{"formula": "CsHS3", "sg": "P21, No. 4", "xc": "r2SCAN+rVV10", "shear modulus [GPa]": 6, "Young's modulus [GPa]": 15}
{"formula": "NiKPO4", "sg": "Pna21, No. 33", "xc": "r2SCAN+U", "largest atomic moment [μB]": 1.69, "magnetisation [T]": 0.00, "lead of parallel spins over the best other order [meV per magnetic atom]": -6}